Simulation summary

Compound; Symmetry; Case; expt.; Functional; Remark; Surface energy [J/m2]
orthorhombic Li2AgAlN2 (lithium silver aluminum nitride); Pmn2_1; (100) facet, film 4.8 angstroms in thickness; -; PBE; doubtful: the cells may differ in a second way, such as a distortion that only some of them made, so their differences needn't come from the stated change; 1.01
tetragonal AgGaTe2 (silver gallium telluride); I-42d; (110) facet, film 4.5 angstroms in thickness; -; PET-OMat-S (machine-learned potential); -; 0.19
tetragonal Li2ClBr; P4/mmm; (110) facet, film 10.7 angstroms in thickness; -; PBE+D3(BJ); -; 0.28
low cristobalite (SiO2); -; (001) facet, film 8.8 angstroms in thickness; SiO2 (phase not stated): mean surface energy = 0.2577 J/m² (powder, filler surface in air, sum of dispersion and polar components, gravimetric wetting measurement); rigid-ion Morse (force field); -; 2.27
HfTiSi4; F222; (110) surface, 4.2 Å film; -; PBEsol; -; 2.14
LaAu2Si2; I4/mmm; (100) surface, 6.6 Å film; -; PW91; doubtful: it includes the strain energy of another functional's geometry; 1.06
trirutile-type MgTa2O6; -; (001) facet, film 4.6 angstroms in thickness; -; PBEsol; -; 2.84
hexagonal NaAuTe (sodium gold telluride); P6_3/mmc; (11-20) facet, film 4.7 angstroms in thickness; -; PBE+D4; doubtful: it includes the strain energy of another functional's geometry; 0.38
WMoN; I-4m2; (100) surface, 6.3 Å film; -; MACE-MPA-0 (machine-learned potential); -; 2.00
monoclinic ScIn2Cu3O6 (scandium indium copper oxide); C2/m; (010) facet, film 9.8 angstroms in thickness; -; r2SCAN+D3(BJ)-ATM; doubtful: it includes the strain energy of another functional's geometry; 1.19
anatase TiO2; I4_1/amd; (100) facet, film 7.6 angstroms in thickness; TiO2 (anatase, I41/amd): mean surface energy = 0.74 J/m² (anhydrous surface); PBE; -; 0.49
MgSnAs2; R3m; (11-20) surface, 8.6 Å film; -; MACE-MPA-0 (machine-learned potential); -; 0.43